Computed values

[HSE03] CoNi5 [P4/mmm] (remark: doubtful: this method may have relaxed the cell to another structure than the given one): lowest optical phonon at the zone centre (negative if imaginary) = 117.5 cm⁻¹
[PET-MAD-S 1.6 (machine-learned potential)] NaK2Br3 [I4/mmm]: lowest optical phonon at the zone centre (negative if imaginary) = 34.64 cm⁻¹
[Tersoff (force field)] ordered Si0.5Ge0.5 [Fmmm] (remark: doubtful: it relaxed to a cell whose proportions differ from the given one's by over 8%): lowest optical phonon at the zone centre (negative if imaginary) = 200.1 cm⁻¹
[PET-MAD-S 1.6+D3(BJ) (machine-learned potential)] HgZn2SeTe2 [Imm2], uniaxial strain ε = +1% along [010]: lowest optical phonon at the zone centre (negative if imaginary) = 23.65 cm⁻¹
[DFT-r2SCAN] Cu2CdSiO4 [C2/m], in the Cu2ZnSiO4 lattice: lowest optical phonon at the zone centre (negative if imaginary) = 108.8 cm⁻¹, mean electronic relative permittivity = 5.555, long-wavelength refractive index (mean over directions) = 2.357
[DFT-PBEsol] NbO (niobium monoxide) [Pm-3m], uniaxial strain ε = -0.5% along [111]: lowest optical phonon at the zone centre (negative if imaginary) = 161.8 cm⁻¹
[DFT-PBEsol] LaOH [R-3m]: lowest optical phonon at the zone centre (negative if imaginary) = 98.68 cm⁻¹, mean electronic relative permittivity = 4.853, long-wavelength refractive index (mean over directions) = 2.203, birefringence (extraordinary less ordinary index) = -0.028
[r²SCAN+D3(BJ)] HfSn4S6Se4 [P3m1], +1.5% equibiaxial strain in (0001): lowest optical phonon at the zone centre (negative if imaginary) = 13.18 cm⁻¹
[vdW-DF3-opt1] Sr3Sc2O6 [I4/mmm]: lowest optical phonon at the zone centre (negative if imaginary) = 68.92 cm⁻¹
[Stillinger-Weber (force field)] HgZn2CdSSe3 [Cm], -0.75% equibiaxial strain in (001): lowest optical phonon at the zone centre (negative if imaginary) = 60.26 cm⁻¹
[DFT-PBEsol] LaYBi2 [R-3m], -1% equibiaxial strain in (10-10): lowest optical phonon at the zone centre (negative if imaginary) = 86.33 cm⁻¹
[DFT-r2SCAN] BaZrO3 [I4/mcm], +1.5% shear strain between [110] and [001]: lowest optical phonon at the zone centre (negative if imaginary) = 29.21 cm⁻¹, mean electronic relative permittivity = 4.485, long-wavelength refractive index (mean over directions) = 2.118; vs observed: unstrained BaZrO3 (Pm-3m): electronic permittivity 4
[MACE-MPA-0 (machine-learned potential)] Pt2Al [I4/mmm]: lowest optical phonon at the zone centre (negative if imaginary) = 53.83 cm⁻¹
[DFT-r2SCAN] YZn3InO6 [R3m], in the ScZn3InO6 lattice: lowest optical phonon at the zone centre (negative if imaginary) = 34.86 cm⁻¹
[PET-OMAD-S (machine-learned potential)] TaS4 [P4/mcc]: lowest optical phonon at the zone centre (negative if imaginary) = 93.15 cm⁻¹
[PET-OMAD-S (machine-learned potential)] In3Ga2N4As [R3m], +0.75% uniaxial strain along [0001]: lowest optical phonon at the zone centre (negative if imaginary) = 42.89 cm⁻¹